Computed values

gas-phase dissociative electron attachment e⁻ + BCl(NEt2) → BCl⁻ + NEt2 | PBE0-D3(BJ)//ωB97X-D3(BJ) (remark: not checked against measurements) | thermochemical threshold E_th(0 K) 3.73 eV
the gas-phase ion-pair formation e⁻ + SiBrI2 → SiI2⁺ + Br⁻ + e⁻ | r2SCAN-D4//ωB97X-D3(BJ) (remark: not checked against measurements) | thermochemical threshold E_th(0 K) 7.69 eV
dissociative attachment process e + RuF3(NH2) → F + RuF2(NH2)⁻ in the gas phase | CCSD(T)//ωB97X-D3(BJ) (remark: not checked against measurements; a ground state's spin is unsure) | thermochemical threshold E_th(0 K) 1.46 eV
electron-impact ion-pair formation from gas-phase WF2(NH2) giving WF(NH2)⁺ and F⁻ | CCSD(T)//ωB97X-D3(BJ) (remark: not checked against measurements; a ground state's spin is unsure) | thermochemical threshold E_th(0 K) 9.87 eV
the gas-phase dissociative ionization e⁻ + TaCl4(acac) → TaCl3(acac)⁺ + Cl + 2 e⁻, acac: acetylacetonato | PBE0-D3(BJ)//ωB97X-D3(BJ) (remark: not checked against measurements) | thermochemical threshold E_th(0 K) 9.92 eV
the gas-phase dissociative ionization e⁻ + SnH2(NCMe) → SnH2⁺ (as loosely held pieces) + MeCN + 2 e⁻, NCMe: acetonitrile | ωB97M-V//ωB97X-D3(BJ) (remark: not checked against measurements) | thermochemical threshold E_th(0 K) 8.30 eV
the gas-phase dissociative electron attachment e⁻ + MoCpH(CO)3 → MoCp(CO)3⁻ + H | r2SCAN-D4//ωB97X-D3(BJ) (remark: not checked against measurements) | thermochemical threshold E_th(0 K) 0.18 eV
F⁺ fragment ion production via e⁻ + HfF4(OH2) → HfF3(OH2) + F⁺ + 2e⁻ in the gas phase | ωB97M-V//ωB97X-D3(BJ) (remark: not checked against measurements) | thermochemical threshold E_th(0 K) 24.42 eV
the gas-phase dissociative electron attachment e⁻ + InOBr → InBr⁻ + O | B2GP-PLYP-D3(BJ)//ωB97X-D3(BJ) (remark: not checked against measurements) | thermochemical threshold E_th(0 K) 1.74 eV
e + InCl3(CO) → Cl + InCl2(CO)+ + 2e (dissociative ionization, gas phase) | PBE0-D3(BJ)//ωB97X-D3(BJ) (remark: not checked against measurements) | thermochemical threshold E_th(0 K) 11.38 eV
gas-phase dissociative ionization e⁻ + VO(OiPr)2 → VO(OiPr) + OiPr⁺ (rearranged) + 2 e⁻ | ωB97M-V//ωB97X-D3(BJ) (remark: not checked against measurements) | thermochemical threshold E_th(0 K) 9.79 eV
the gas-phase dissociative ionization e⁻ + GeMe3(OtBu) → GeMe2(OtBu)⁺ + CH3 + 2 e⁻ | B2GP-PLYP-D3(BJ)//ωB97X-D3(BJ) (remark: not checked against measurements) | thermochemical threshold E_th(0 K) 9.38 eV